Computed values

DFT-PBE predicts that the (11-20) surface of SnGe2 in P-3m1 (6.4 Å layer with hydrogen surface passivation) has an electron affinity of 3.77 eV. DFT-PBEsol gives the (11-20) surface of CsVBr3 in P63/mmc (7.5 Å film) (remark: not the ground state) an electron affinity of 2.70 eV.